Calculations on NbAl31Bi16Sb16 (C2, #5) with r2SCAN+rVV10 yield a shear elastic modulus of 28 GPa and an E of 71 GPa.
With DFT-r2SCAN, we obtain for Cu4ZrS4 (I-42m) a D_calc of 4.76 g/cm^3, a formation energy with respect to competing phases of 59 meV per atom and a cohesive energy (E_coh) of 4.38 eV atom⁻¹.
Calculations on SmZn3P3 (P63/mmc, #194) with a search for surface states (r2SCAN) (remark: 4f levels left out) yield a calculated energy depth to which empty surface states extend into the bandgap of 0.00 eV, a calculated energy by which filled surface states extend into the bandgap of 0.05 eV and a calculated energy range of the band gap covered by surface states of 0.05 eV.
Calculations on CoZn4 (I4/m) with r2SCAN+rVV10 yield a formation energy of -0.03 eV atom⁻¹.
With HSE06 with spin-orbit coupling where it matters, averaged at 300 K, over all directions, we obtain for Mg2SnGeP4 (I-4, #82) a HSE06 mean hole effective mass mh* of 0.61 m₀.
Calculations on Zr16SiAs15 (Im-3m, #229) with DFT-r2SCAN yield a calculated E_gap of 0.00 eV.
With DFT-r2SCAN, we obtain for a LaPtSi(210) slab (P213, #198) a surface energy γ of 1.29 J m⁻².
Calculations on Mg3CdS4 (P-4m2) with r2SCAN+rVV10 yield a bulk modulus B0 of 61 GPa.